{"compound": "NaBiZr2O6", "space_group": "C2/m", "system": "neutral vacancy on the Zr sublattice (VZr), pure-element reservoirs, 30-atom supercell", "method": "r2SCAN+D3(BJ)-ATM", "formation enthalpy [eV]": 10.77}
{"compound": "Rb2AgAsS4", "space_group": "P-1", "system": "neutral vacancy on the Rb sublattice (VRb) (8-fold site), pure-element reservoirs, 32-atom supercell", "method": "r2SCAN meta-GGA", "formation enthalpy [eV]": 3.79}
{"compound": "ScAgCr2O8", "space_group": "I-4m2", "system": "neutral vacancy on the O sublattice (VO) (2-fold site), pure-element reservoirs, 36-atom supercell", "method": "DFT (PBEsol)", "formation enthalpy [eV]": 2.22}
{"compound": "Ag2Ga3Al6", "space_group": "R-3m", "system": "neutral Ga-on-Ag antisite, 44-atom cell, from the pure elements", "method": "optPBE-vdW", "remark": "doubtful: it includes the strain energy of another functional's geometry", "formation enthalpy [eV]": 0.28}
{"compound": "BaMg2PtSi", "space_group": "I4mm", "system": "neutral vacancy on the Mg sublattice (VMg), pure-element reservoirs, 25-atom supercell", "method": "MACE-MPA-0 (machine-learned potential)", "formation enthalpy [eV]": 1.79}
{"compound": "CaAuAl", "space_group": "Pnma", "system": "neutral antisite Au on the Ca sublattice (AuCa), pure-element reservoirs, 24-atom supercell", "method": "HSE06 hybrid DFT", "remark": "doubtful: it includes the strain energy of another functional's geometry", "formation enthalpy [eV]": 1.31}
{"compound": "HfRh6Sb", "space_group": "P4/mmm", "system": "neutral vacancy on the Sb sublattice (VSb), pure-element reservoirs, 32-atom supercell", "method": "PET-OMat-S (machine-learned potential)", "formation enthalpy [eV]": 3.48}
{"compound": "HfGe2Si3N8", "space_group": "C2/m", "system": "neutral vacancy on the N sublattice (VN) (next to 2 Ge and 2 Si), pure-element reservoirs, 56-atom supercell", "method": "HSE06 hybrid DFT", "remark": "doubtful: it includes the strain energy of another functional's geometry", "formation enthalpy [eV]": 3.99}
{"compound": "HfNbTi2O8", "space_group": "Immm", "system": "neutral vacancy on the O sublattice (VO) (next to 1 Nb and 2 Ti), pure-element reservoirs, 36-atom supercell", "method": "r2SCAN+rVV10", "remark": "doubtful: it includes the strain energy of another functional's geometry", "formation enthalpy [eV]": 6.29}
{"compound": "BaNi2Si", "space_group": "P63/mmc", "system": "neutral vacancy on the Si sublattice (VSi), pure-element reservoirs, 32-atom supercell", "method": "PET-OMat-S (machine-learned potential)", "formation enthalpy [eV]": 3.33}
{"compound": "Y8GeAs4S3", "space_group": "R-3m", "system": "neutral As vacancy (site 1 of 2), 32-atom cell, from the pure elements", "method": "HSE06 hybrid DFT", "remark": "doubtful: it includes the strain energy of another functional's geometry", "formation enthalpy [eV]": 4.05}
{"compound": "Ta2RuCoSi2", "space_group": "R-3m", "system": "neutral Ru self-interstitial (Ru_{i}), pure-element reservoirs, 24-atom supercell", "method": "DFT (PBEsol)", "formation enthalpy [eV]": -2.02}
{"compound": "Pb3SnSSe3", "space_group": "R3m", "system": "neutral vacancy on the Pb sublattice (VPb) (site 2 of 3), pure-element reservoirs, 32-atom supercell", "method": "PET-MAD-S 1.6 (machine-learned potential)", "formation enthalpy [eV]": 1.35}
{"compound": "Rh3Al", "space_group": "P4/mbm", "system": "neutral Rh-on-Al antisite, 32-atom cell, Al-rich", "method": "HSE06 hybrid DFT", "remark": "doubtful: it includes the strain energy of another functional's geometry", "formation enthalpy [eV]": 4.21}
{"compound": "Ba3Zr2TiO9", "space_group": "P-3m1", "system": "neutral vacancy on the O sublattice (VO) (next to 2 Zr), pure-element reservoirs, 30-atom supercell", "method": "SevenNet-0 (machine-learned potential)", "formation enthalpy [eV]": 5.82}
{"compound": "Mg3Au12In", "space_group": "P4/mmm", "system": "neutral antisite Au on the Mg sublattice (AuMg) (site 1 of 2), pure-element reservoirs, 32-atom supercell", "method": "DFT (PBEsol)", "formation enthalpy [eV]": 1.58}
{"compound": "PdSnSe4", "system": "neutral vacancy on the Sn sublattice (VSn) in a sheet, pure-element reservoirs, 36-atom supercell", "method": "r2SCAN+D3(BJ)-ATM+SOC", "remark": "doubtful: it includes the strain energy of another functional's geometry", "formation enthalpy [eV]": 3.97}
{"compound": "ZrTiSnS6", "system": "neutral Sn vacancy in a sheet, 36-atom cell, from the pure elements", "method": "PET-OMAD-S (machine-learned potential)", "remark": "doubtful", "formation enthalpy [eV]": 2.51}
{"compound": "Ir2Cu3Al5", "space_group": "C2/m", "system": "neutral antisite Al on the Ir sublattice (AlIr), pure-element reservoirs, 30-atom supercell", "method": "HSE06 hybrid DFT", "remark": "doubtful: it includes the strain energy of another functional's geometry", "formation enthalpy [eV]": 1.75}
{"compound": "hexagonal LaH3O3", "system": "neutral H self-interstitial (H_{i}), pure-element reservoirs, 28-atom supercell", "method": "DFT (PBEsol)", "formation enthalpy [eV]": 1.60}
{"compound": "Y3PtAl3Si2", "space_group": "P-62m", "system": "neutral Y self-interstitial (Y_{i}), pure-element reservoirs, 27-atom supercell", "method": "PET-MAD-S 1.6 (machine-learned potential)", "formation enthalpy [eV]": 5.87}
{"compound": "ZrAg2In", "space_group": "P4mm", "system": "neutral antisite Ag on the In sublattice (AgIn), pure-element reservoirs, 32-atom supercell", "method": "r2SCAN meta-GGA", "formation enthalpy [eV]": 0.52}
{"compound": "scandium tantalate", "space_group": "P2/m", "system": "neutral antisite Ta on the Sc sublattice (TaSc), pure-element reservoirs, 24-atom supercell", "method": "r2SCAN+rVV10", "formation enthalpy [eV]": 4.59}
{"compound": "PtCuPS2", "space_group": "Cmc21", "system": "neutral antisite Cu on the Pt sublattice (CuPt), pure-element reservoirs, 30-atom supercell", "method": "r2SCAN meta-GGA", "formation enthalpy [eV]": 2.27}